DFT results

AgCo₇Cu₂ (Amm2, orthorhombic) by optPBE-vdW (remark: doubtful: it includes the strain energy of another functional's geometry) → ΔE_mix vs. Amm2 Co₇Ag₃ and Amm2 Co₇Cu₃ 7.220 meV atom⁻¹